{"compound": "H3NO6Sr2", "space_group": "P-62m, #189", "system": "Ca_Sr defect, substituted fraction x = 1/4", "method": "r2SCAN", "substitution energy [eV]": 0.14}
{"compound": "B2GaInNb4", "space_group": "P-6m2, #187", "system": "Ge_In defect, substituted fraction x = 1/4", "method": "r2SCAN", "substitution energy [eV]": -0.07}